| Compound | Space group | Case | Theory | Remark | Result |
|---|---|---|---|---|---|
| amorphous In-Ga-Zn-O (In:Ga:Zn = 1:1:2) | - | O atom (bonded to 1 In, 1 Ga and 1 Zn; to 2 In, 1 Ga and 1 Zn without the defect; 2.43 Å from the defect) at an O vacancy holding one H (charge -1; as H on metal; the missing O was bonded to 1 In, 1 Ga and 2 Zn; nearest metals In at 1.7 Å, In at 2.1 Å, Zn at 2.2 Å, Ga at 2.7 Å and Zn at 3.2 Å) | r2SCAN | such values missed their lab check; a learned potential made the glass; metals trap two of the electrons, and in HSE06 such forms are almost never as stable as charge +1; includes a lasting rearrangement of the glass | quadrupole coupling C_Q of ¹⁷O 4.44 MHz; field-gradient asymmetry η 0.54 |
| diamond-cubic germanium | - | N_{Ge}, at the measured lattice, charge 0, spin 1/2, about C3v symmetry, nucleus: N with 4 Ge at 2.10 to 2.13 Å, part of the defect, 2.12 Å from the atom with the most spin | DD-PBE0 on HSE06 geometries | probably depends on the cell's size; sensitive to the k-mesh | isotropic ¹⁴N hyperfine coupling a 154 MHz; axial ¹⁴N hyperfine coupling b (A∥ = a + 2b) 0.47 MHz; quadrupole coupling eQVzz/h of ¹⁴N 0.21 MHz; net spin on the atom (in its Voronoi cell) 0.070 electrons |
| [Sc(OH)₄(H₂O)₂]- in aqueous media | - | singlet octahedral complex | B3LYP-D4/C-PCM with 12 explicit outer waters | - | mean bond length from Sc to hydroxide 2.067 Å; mean bond length from Sc to water 2.321 Å; mean number of hydrogen bonds donated to the outer waters 7.5; mean number of hydrogen bonds accepted from the outer waters 7.5 |
| Mo–Cs pair (neutral atoms, isolated) | - | lowest-energy electronic solution found, classical scattering integral over the repulsive part of the pair potential, Mo impact on Cs at rest, energy as E_lab | scalar-relativistic r2SCAN | not checked against measurements | nuclear stopping cross section (at 172 eV) 476 eV Å²; nuclear stopping cross section (at 517 eV) 904 eV Å²; nuclear stopping cross section (at 1722 eV) 1640 eV Å²; nuclear stopping cross section (at 5166 eV) 2660 eV Å² |
| the gas-phase reaction HfCp2F2 → HfCp2F + F | - | - | PBE0-D3(BJ) | not checked against measurements | bond dissociation enthalpy at 298 K 586.8 kJ/mol; reaction entropy at 298 K and 1 bar 144 J/(mol K) |
| nickel monoaluminide | Pm-3m | vacancy-assisted iron migration, Ni-site substitutional–vacancy pair, vacancy also on the Ni site | PBEsol on r2SCAN geometries | - | magnetic moment of Fe (at the transition state) 0.1 μB |
| single Rh adatom at a close-packed step on Rh(100) | - | - | r2SCAN+rVV10 | this method missed its lab check on metal adatoms; the program warned about an electronic state; the slab's magnetism may be an artefact | adsorption energy at the step's foot, from the free atom (negative if bound) -5.450 eV |
| surface-bound CH₃CH₂CHCH₂ on PtSi (011) in the b < a < c axis setting, Si-terminated | - | - | r2SCAN+rVV10//rev-vdW-DF2 | the same calculation in rev-vdW-DF2 missed its lab check | adsorption energy (negative if bound) -2.17 eV; formation energy (against CH4(g) and H2(g)) 1.72 eV |
| zirconium vacancy in free-standing single-layer 1T-ZrS₂ | - | - | rev-vdW-DF2 | one charge is never the lowest in HSE06 (negative U); such values missed their lab check | transition level above valence band (+2/+1) -0.05 eV; transition level below conduction band (+2/+1) 1.19 eV; transition level relative to the vacuum level (+2/+1) -6.65 eV; transition level above valence band (+1/0) -0.10 eV; transition level below conduction band (+1/0) 1.23 eV; transition level relative to the vacuum level (+1/0) -6.69 eV |
| amorphous In-Ga-Zn oxide (In:Ga:Zn = 3:1:2) | - | Ga atom (bonded to 4 O; to 5 O without the defect; 3.46 Å from the defect) at interstitial H (charge +1; as a hydroxyl; nearest metals Zn at 2.5 Å, In at 2.5 Å, Zn at 2.7 Å, In at 2.8 Å and Ga at 3.5 Å) | r2SCAN | such values missed their lab check; a learned potential made the glass; includes a lasting rearrangement of the glass | quadrupole coupling C_Q of ⁷¹Ga -13.3 MHz; field-gradient asymmetry η 0.23 |
| C migration (outward) at IrSi(011) (Si termination) | - | axes b < a < c, 1.3 C atoms/nm², from its most stable site up to 2.15 Å deep to that on the surface | RPBE on rescaled rev-vdW-DF2 geometries | not checked against measurements; a whole plane shifted sideways, so it may depend on the slab's size | overall barrier (without zero-point energy) 0.83 eV |
| alpha-quartz silica | P3₂21 | P_{Si}–C_{O} center, charge +1, spin 1, about C1 symmetry, nucleus: O with 1 P at 1.53 Å and 1 Si at 1.66 Å, 2.64 Å from the atom with the most spin | HSE06 | - | principal ¹⁷O hyperfine value (smallest in size) -5.16 MHz; principal ¹⁷O hyperfine value (middle in size) -6.52 MHz; principal ¹⁷O hyperfine value (largest in size) -13.4 MHz; core-polarization part of the isotropic ¹⁷O hyperfine coupling 2.23 MHz |
| a Ga dangling bond (backed by three N) with Si in place of the Ga near the interface of SiO2 on the polar faces of Al0.25Ga0.75N | - | 0.6 Å into the Al0.25Ga0.75N from interface 1, the metal face, (0001), of Al0.25Ga0.75N against SiO2 | r2SCAN | one site in one model; its depth differs with its charge; the same calculation in HSE06 missed its lab check | transition level above valence band of Al0.25Ga0.75N (+2/+1) 1.55 eV |
| zinc-blende GaAs | F-43m | vacancy of Ga, charge -1, spin 1, about C3v symmetry, nucleus: As with 4 Ga at 2.45 to 2.47 Å, 4.12 Å from the atom with the most spin, mean of 3 alike | r2SCAN on HSE06 geometries | probably depends on the cell's size; the isotropic part lacks core polarization; in a test radical the isotropic part was over 25% off the all-electron value | isotropic ⁷⁵As hyperfine coupling a 6.98 MHz; axial ⁷⁵As hyperfine coupling b (A∥ = a + 2b) 6.09 MHz |
| aqueous conversion of [La(C6H4O2)(H2O)7]⁺ (capped square antiprismatic, singlet, ligand bound by 2 phenolic O) to [La(C6H4O2)(H2O)6]⁺ (dodecahedral, singlet, ligand bound by 2 phenolic O) | - | balanced by liquid water; ligand, in any protonation state: catecholate | PBE0-D3(BJ)/SMD//B3LYP-D4 with no outer waters | not checked against measurements | standard Gibbs energy change at 25 °C -0.4 kJ/mol |
| RP-structured Sr₃Hf₂O₇ | - | (001) film at 0% biaxial strain, space group Cmc21, the ideal Ruddlesden-Popper cell's axes a ≤ b | PBEsol | the same calculation in PBEsol on the r2SCAN+rVV10 structure missed its lab check | optical permittivity along a 4.22; optical permittivity along b 4.22; optical permittivity along c 4.19 |
| elementary step AlBr₃* + * → AlBr₂* + Br* on Al₃Ta(110) with Al termination | - | - | RPBE//rev-vdW-DF2 | - | activation barrier from the adsorbed reactant 0.28 eV; energy of the transition state relative to the gas-phase reactant -1.19 eV |
| gaseous BBrI2 | - | name: bromodiiodoborane | ωB97M-V//ωB97X-D3(BJ) | not checked against measurements | adiabatic ionization energy (the cation is rearranged) 9.32 eV; vertical electron affinity 0.73 eV; adiabatic electron affinity 1.11 eV; anion vertical detachment energy 1.91 eV |
| amorphous Si₃N₄ film surface with NH₂ and NH site densities of 4.3 and 4.3 nm⁻², respectively | - | reaction NH2* + CF3C2H4SH → C3H4F3S* + NH3, 1.16 nm² periodic slab model | HSE06-D3(BJ)//r2SCAN+rVV10 | r2SCAN+rVV10 missed its lab check on barriers; its edge-sharing tetrahedra may be unusually reactive; one patch of a glass that a learned potential made; the slab has a lower form | activation barrier (from the adsorbed state) 0.92 eV; transition-state energy (relative to the separated reactants) 0.06 eV |
| Mg-doped m-Hf₀.₅Zr₀.₅O₂ (P21/c), 3.12 cat% Mg, with 1.56% compensating O vacancies | - | epitaxially strained to the (001) plane of the polar phase at +2% biaxial strain, in its own lowest-energy orientation, single Zr₁₆Hf₁₅MgO₆₃ SQS | r2SCAN+rVV10 | - | density 7.714 g/cm³; effective polar phonon frequency 347 cm-1 |
| MoCl₄(g) + 4/3 Si₃H₈(g) → MoSi₂(s) + 2 SiCl₂(g) + 16/3 H₂(g) | - | - | CCSD(T) with measured sublimation enthalpies and rev-vdW-DF2's formation energy of the solid | - | reaction enthalpy at 298 K -3.01 eV |
| H/OsAl(110), CsCl-type substrate, one adsorbed H atom per cell | - | surface cell area 102 Å² | PBEsol + Boltzmann transport | the same calculation in r2SCAN missed its lab check on pure metals; the bare face reconstructs in this cell | diffuseness 1 - p of electron scattering (share of drift momentum lost, 0 if specular) 0.647; added resistivity times thickness per surface of a thick film (averaged over current directions) 7.02 μΩ cm nm; added resistivity times thickness per surface of a thick film (current along [001]) 2.98 μΩ cm nm; added resistivity times thickness per surface of a thick film (current along [1-10]) 11.09 μΩ cm nm; diffuse-scattering cross-section per defect 7.0 Å²; rise in resistivity times thickness over the clean surface's, scaled to one defect per nm² 0.76 μΩ cm nm |
| CH2C adsorbed on Co/Si-terminated CoSi(100) | - | - | r2SCAN+rVV10//rev-vdW-DF2 | the same calculation in rev-vdW-DF2 missed its lab check; the slab's lower magnetic state isn't used | formation energy (against CH4(g) and H2(g)) 2.59 eV |
| reaction MoOCl₄* + Si* → MoOCl₃* + SiCl* on the Mo(110) surface | - | - | r2SCAN+rVV10//rev-vdW-DF2 | this method puts whole depositions too far uphill | reaction energy (each species adsorbed separately) -0.20 eV |